First-principles data

When H interstitial in amorphous In-Ga-Zn-O (In:Ga:Zn = 5:1:6) (q = -1, H–Zn = 1.66 Å, H–In = 2.03 Å, nearest O at 2.59 Å from H) is calculated with r²SCAN (remark: a learned potential made the glass; this method's wavenumbers just missed their lab check), the largest harmonic wavenumber of the hydrogen vibrations is 1539 1/cm and the net atomic charge of H from Bader analysis is -0.48 e. When H at an interstitial site in amorphous InGaZnO4 formed by cooling at 3 K/ps (-1 charge state, H coordinated to two Zn (1.69, 1.87 Å) and one In (2.18 Å), nearest O 2.42 Å from H) is calculated with r²SCAN (remark: a learned potential made the glass; this method's wavenumbers just missed their lab check), the largest harmonic wavenumber of the hydrogen vibrations is 1360 1/cm and the net atomic charge of H from Bader analysis is -0.48 e.